DFT results

With LDA, we obtain for P42/nmc tetragonal ZrO2, Sr on 6.25% of cation sites, compensating O vacancies on 3.12% of O sites (film constrained in plane to the (111) net of the polar phase, biaxially strained by -2%, own lowest-energy orientation, alloy modeled by one Zr30Sr2O62 SQS) (remark: not checked against measurements) a tr(ε∞)/3 of 5.44.
With LDA, we obtain for P42/nmc tetragonal HfO2, Er on 12.5% of cation sites, compensating O vacancies on 3.12% of O sites (relaxed lattice parameters and positions (zero stress), one Hf28Er4O62 SQS, no configurational averaging) (remark: not checked against measurements; the tetragonal cell is distorted, and is tetragonal only on average) a tr(ε∞)/3 of 5.07.
Calculations on monoclinic (P21/c) ZrO2 with Mg on 3.12% of the cation sites and W on 3.12% of the cation sites (stress-free, one quasi-random Zr30MgWO64 cell) with PBEsol (remark: not checked against measurements) yield a tr(ε∞)/3 of 5.34.
Calculations on polar orthorhombic (Pca21) Hf0.5Zr0.5O2 with Lu on 18.8% of the cation sites and compensating vacancies on 4.69% of the O sites (stress-free, one quasi-random Hf13Zr13Lu6O61 cell) with LDA (remark: not checked against measurements; the polar phase is strongly distorted) yield a tr(ε∞)/3 of 5.10.